Computed values

According to rMS-RPBEl, Sc3GeTe2 in P-3m1 has a DOS near EF (about ±0.2 eV) of 0.410 states/eV per atom.
At the r²SCAN level, ScSn in Cmcm shows a DOS near EF (about ±0.2 eV) of 0.548 states/eV per atom and a mean Fermi speed of 4.534 10⁵ m/s.
According to HSE06+D3(BJ), 1T-SiTe₂ has a DOS near EF (about ±0.2 eV) of 0.307 states/eV per atom and a mean Fermi speed of 5.715 10⁵ m/s.
At the rVV10 level, WOBr₃ in C2/m, #12 (-1% uniaxial strain parallel to [100]) shows a DOS near EF (about ±0.2 eV) of 0.971 states/eV per atom.
At the AM05 level, Pt₂Cu₅Ni in I4/mmm, #139 ((100)-plane biaxial strain: +1%) (remark: doubtful: the average over energy may be far from the value at the Fermi level itself, and can even change the other way) shows a DOS near EF (about ±0.2 eV) of 0.762 states/eV per atom.
According to DFT-LDA, LaIrGe in P6̄m2, #187 has a DOS near EF (about ±0.2 eV) of 0.994 states/eV per atom and a mean Fermi speed of 3.246 10⁵ m/s.
At the WC level, CaLa2GeN in P4/mmm (on the lattice of CaLa2SnN) shows a DOS near EF (about ±0.2 eV) of 0.500 states/eV per atom.
According to r²SCAN, Ti₄ZnInO₂ in P6̄m2, #187 has a DOS near EF (about ±0.2 eV) of 0.668 states/eV per atom.